Computed values

According to EAM (force field), Mg2Pd (Fm-3m) has a cell volume per atom of 23.9 A^3/atom. At the TM level, Sc3Ru2Ga (P4/mmm) (-2% biaxial strain in the (001) plane) shows a calculated band gap of 0.00 eV.